Simulation summary

compound; space group; case; theory; remark; result; measured
cubic BaTiO3; Pm-3m; +2.4% biaxial strain in the (111) plane; GGA-PBE; -; "length of lattice vector a 4.079 Å; theoretical density 5.711 g cm⁻³; average nearest-neighbor distance ⟨d_NN⟩ 2.202 Å; minimum distance from Ba to its nearest neighbors 2.850 Å; maximum distance from Ba to its first-shell neighbors 2.918 Å; (111) out-of-plane strain -1.156 %"; "unstrained BaTiO3 (cubic perovskite, Pm-3m): a = 3.996 Å; unstrained BaTiO3 (cubic, Pm-3m): density 6.02 g/cm³"
ErCoCuB2; I-4m2; -; MACE-MPA-0 (machine-learned potential); -; lowest q = 0 optical phonon frequency ν_opt (minus sign if imaginary) 117.5 cm⁻¹; -
CoNiB2; Pmn2_1; -; revTPSS; -; calculated VBM–CBM gap 0.00 eV; -
InAl2GaO6; R3; +3% biaxial (0001) strain at constant perpendicular cell length; GGA-PBE; without LO-TO splitting; highest Γ-point phonon frequency 614 cm⁻¹; -